Calculated properties

Calculations on tetragonal NiRu2Sc3 (P4/mmm) with DFT-r2SCAN yield a resistivity times mean free path, ρλ (along c) of 14.37 10⁻¹⁶ Ω m².